HSE06 ΔSCF on r2SCAN+rVV10 geometries predicts that a surface Zn atom (bonded to 4 O; 2.5 Å below the adsorbate-free surface's top heavy atom) beside intact adsorbed SiMe2(NMe2)2 on amorphous InGaZnO4 with 6.9 OH per nm² (coverage 0.86 per nm²) (remark: its lab check passed, but had no case like this; one small patch, and a learned potential made the glass; the surface is metastable, as it has a lower form; its calibration, in a metal, may not carry over; a bond of the surface opens) has a core-level Zn 2p3/2 binding energy (from the vacuum level of the adsorbate-free surface, calibrated to one measured line) of 1025.93 eV.